GaAl6As6Sb (Cm); r²SCAN; unit-cell parameter a: 17.71 Å; cell length b: 4.066 Å; c-axis lattice parameter: 9.952 Å